Computed values

Compound, Method, Remark, Band offset VBM(film) − VBM(substrate) [eV], Band offset CBM(film) − CBM(substrate) [eV]
I4/mmm Na4OI2(001) on F-43m InP(110), r2SCAN+rVV10 with HSE06 band edges, -, -0.234, 2.11
Pnma Ca2GeO4(010) on P63/mmc MgMoN2(0001), r2SCAN+rVV10 with HSE06 band edges, -, -5.67, -1.49
F-43m SiGe(110) on F-43m NbRuSb(110), r2SCAN+rVV10 with HSE06 band edges, -, 0.660, 0.675
P4/mmm TlAlF4(001) on Cmcm MgTi2O5(110), r2SCAN+rVV10 with HSE06 band edges, -, 0.489, 1.30
P63/mmc SrIn2P2(0001) on P-3m1 Ge2Sb2Te5(0001), r2SCAN+rVV10 with HSE06 band edges, -, -0.00235, 0.667
"P21/c Ag2SiS3(10-1) on Fd-3m Ge(111), lattice match 2", r2SCAN+rVV10 with HSE06 band edges, -, -1.72, 0.120
R3c BaB2O4(11-20) on Fm-3m SrCl2(111), r2SCAN+rVV10 with HSE06 band edges, -, -0.401, -0.324
"P-31m CaSb2O6(10-12) on P42/nmc ZrO2(100), lattice match 2", r2SCAN+rVV10 with HSE06 band edges, -, -0.826, -1.71
"P63/mmc YCuO2(11-22) on F-43m CdS(110), lattice match 2", r2SCAN+rVV10 with HSE06 band edges, -, 0.425, 2.24
R-3m GeSb2Te4(0001) on R-3m Al4C3(0001), r2SCAN+rVV10 with HSE06 band edges, -, 0.445, -1.47
"R-3m Ba3Nb2O8(01-12) on Pnma SrCO3(001), lattice match 2", r2SCAN+rVV10 with HSE06 band edges, -, -0.320, -0.532
P-43n Ag3PO4(100) on I4/mmm Sr3Ti2O7(001), r2SCAN+rVV10 with HSE06 band edges, -, -0.386, -2.07
I4/mmm Ba2ZrO4(001) on I-42d CdSiAs2(101), r2SCAN+rVV10 with HSE06 band edges, -, -1.01, 2.14
"F-43m InAs(110) on Imma MgB7(001), fit 2", r2SCAN+rVV10 with HSE06 band edges, -, 0.617, -1.25
F-43m InAs(110) on Pnma GeS(100), r2SCAN+rVV10 with HSE06 band edges, -, 0.0124, -1.39
Fm-3m RbCl(110) on P63mc CdS(11-20), r2SCAN+rVV10 with HSE06 band edges, -, -1.88, 2.22
"I4/mmm Sr2TiO4(001) on Fd-3m Si(100), fit 2", r2SCAN+rVV10 with HSE06 band edges, -, -3.11, -0.687
P-31m CaSb2O6(10-11) on R-3m KTbS2(0001), r2SCAN+rVV10 with HSE06 band edges, 4f levels left out, -4.05, -2.39
I-43d Bi4Ge3O12(110) on F-43m CuI(110), r2SCAN+rVV10 with HSE06 band edges, -, -2.42, -0.392
Cmc21 Sr2Nb2O7(010) on I-42d CuGaSe2(110), r2SCAN+rVV10 with HSE06 band edges, -, -3.22, -0.534
P63/mmc BN(0001) on Fd-3m Si(111), r2SCAN+rVV10 with HSE06 band edges, -, -1.73, 2.67
P42/mnm CoF2(100) on Fd-3m Si(110), r2SCAN+rVV10 with HSE06 band edges, -, -2.86, 0.996
Fm-3m PbSe(100) on R-3m CuCrO2(1-102), r2SCAN+rVV10 with HSE06 band edges, -, 1.05, -1.90
Immm LiC(011) on C2/c BiVO4(010), r2SCAN+rVV10 with HSE06 band edges, -, 0.426, 1.93